DFT results

AlCu₃ (space group I4/mmm) | PBEsol | in-plane ρλ product: 7.101 10⁻¹⁶ Ω m² | product of resistivity and electron mean free path along the c direction: 7.329 10⁻¹⁶ Ω m²
Cu₂AuMg (space group I-4m2) | r²SCAN | in-plane ρλ product: 8.492 10⁻¹⁶ Ω m² | product of resistivity and electron mean free path along the c direction: 7.722 10⁻¹⁶ Ω m²